Fe(110)/MoN(10−11) stack
functional: r2SCAN+rVV10
interface separation energy: 3.96 J/m2
W_ad (capped at 2γ_metal): 3.96 J/m2
wetting angle: 67 deg
interlayer distance at the interface: 1.75 Å